First-principles data

[HSE06 ΔSCF on r2SCAN+rVV10 geometries] bare monoclinic ZrO2(-111), surface Zr atom (bonded to 6 O, and to I of the adsorbate; 1.4 Å below the adsorbate-free surface's top heavy atom; one of 4 alike) beside reacted TiI4 (split into I3Ti (on O and Zr) and I (on Zr)), coverage 0.75 per nm² (remark: its lab check passed, but had no case like this; its calibration, in a metal, may not carry over; other products may be lower; less sure for a transition metal in a compound): E_B(Zr 3d5/2) (adsorbate-free surface E_vac = 0, calibrated to one experimental line) = 186.82 eV